Simulation summary

tetragonal TiAg2Zn (space group No. 139)
functional: HSE06
calculated E_gap: 0.0 eV

NbS2 (space group R-3m), -0.5% biaxial strain in the (0001) plane
functional: GFN1-xTB (tight binding)
V/N: 16 A^3/atom

HfPtPdCu (space group I-4m2), +2.4% biaxial strain in the (001) plane, other dimensions held
functional: PBEsol
remark: without LO-TO splitting
highest optical phonon frequency at Γ: 164 cm⁻¹

tetragonal NaAg3Br3I (space group No. 123)
functional: PBEsol
remark: doubtful: the cell and its end members may not have kept one structure
mixing enthalpy with respect to Pm-3m Na4Br3I and Pm-3m Ag4Br3I: 14.73 meV atom⁻¹

trigonal Cd5ZnS2Te4 (space group No. 156)
functional: r2SCAN
harmonic mean of the directional hole effective masses: 0.263 m_e

tetragonal Pt2AuCu (space group No. 99)
functional: PET-OMAD-S (machine-learned potential)
Voigt–Reuss–Hill shear modulus: 55.32 GPa
Young's modulus (Voigt–Reuss–Hill average): 152.3 GPa
c11: 326.6 GPa
c12: 137.5 GPa
c13: 173.5 GPa
c33: 241.5 GPa

monoclinic Hf2ZrSSe5 (space group No. 8), biaxially strained by +2% in the (001) plane
functional: DD-r2SCANH
calculated E_gap: 1.6 eV

scheelite lutetium niobate
functional: SevenNet-0+D3(BJ) (machine-learned potential)
min. optical phonon freq. at Γ (imag. as negative): 98.06 cm⁻¹

cubic RhCoAl2 (space group No. 225)
functional: PBEsol
bulk modulus B: 202 GPa

K2FeGeTe4 (space group I-42m), -0.5% uniaxial strain along [001]
functional: SevenNet-l3i5+D3(BJ) (machine-learned potential)
min. optical phonon freq. at Γ (imag. as negative): 37.52 cm⁻¹

BaGd2O3 (space group C2/m)
functional: HISS
electronic DOS in a window of about ±0.4 eV centered on the Fermi energy: 0.281 states/eV per atom
highest spin moment of any atom: 7.009 μ_B

CsIrS2 (space group R-3m)
functional: DD-RSH-CAM
calculated lowest direct bandgap: 2.786 eV

orthorhombic Zr4Nb4Al3Ga (space group No. 38)
functional: HSE12s
V/N: 19 A^3/atom

AgInGa (space group Ima2)
functional: r2SCAN
electronic DOS in a window of about ±0.2 eV centered on the Fermi energy: 0.368 states/eV per atom
unscreened plasma energy averaged over polarisation directions: 7.609 eV
ρ0λ averaged over transport directions: 9.933 10⁻¹⁶ Ω m²

K3F2Br (space group Immm), +4.5% uniaxial strain along [100]
functional: r2SCAN
static εr: 6

Na4GaICl4 (space group C2/m)
functional: r2SCAN
average distance from I to its 6 nearest neighbors: 3.106 Å
average distance from Cl to its 6 nearest neighbors: 2.911 Å

orthorhombic CaZr2Ir2 (space group No. 69)
functional: MS1
electronic DOS in a window of about ±0.4 eV centered on the Fermi energy: 0.632 states/eV per atom

rhombohedral Cs2AuH (space group No. 166)
functional: PBEsol
c13: 7.29 GPa
c33: 16.33 GPa
c44: 8.89 GPa
polycrystalline Poisson's ratio ν (Hill average): 0.266
vL (polycrystal): 1.753 km/s
polycrystalline shear wave velocity: 0.990 km/s

PtSnSe (space group Pca21)
functional: HSE06
calculated E_gap: 0.7 eV

orthorhombic ordered Sn0.25Ge0.75O2 (space group No. 71)
functional: HSE06
calculated E_gap: 3.3 eV

trigonal HfPtSe3Te (space group No. 156)
functional: rVV10
electronic DOS in a window of about ±0.2 eV centered on the Fermi energy: 0.173 states/eV per atom
Voigt–Reuss–Hill shear modulus: 22.26 GPa
Young's modulus (Voigt–Reuss–Hill average): 55.79 GPa
c11: 113.0 GPa
c12: 31.89 GPa
c13: 17.80 GPa

monoclinic In2CuGa3O6 (space group No. 12), biaxially strained by -1.5% in the (001) plane
functional: MACE-MPA-0 (machine-learned potential)
strain energy per atom: 5.446 meV atom⁻¹
average in-plane normal stress (+ tensile, − compressive): -4.718 GPa

trigonal Zr2SnS2Se4 (space group No. 156), -2.4% [11-20] uniaxial strain
functional: HSE06+D3(BJ)
V/N: 23 A^3/atom

orthorhombic MnCoNi4 (space group No. 25)
functional: LDA
electronic DOS in a window of about ±0.2 eV centered on the Fermi energy: 1.672 states/eV per atom
spin polarisation in the vicinity of the Fermi level: -20.33 %
highest spin moment of any atom: 2.568 μ_B